BiSb3Se4Te2 (Pm, monoclinic), atomically thin sheet, 1-layer by PBE+D3(BJ) -> ΔE_f -0.15 eV/atom
LiKF2 (I-42d) by r2SCAN (remark: doubtful: it includes the strain energy of another functional's geometry) -> ΔE_f -3.01 eV/atom
Ge7Si (C2/m, monoclinic) by PBEsol -> ΔE_f 0.01 eV/atom
Zn4SiGe3N8 (P1, triclinic) by MACE-MPA-0 (machine-learned potential) -> ΔE_f -0.40 eV/atom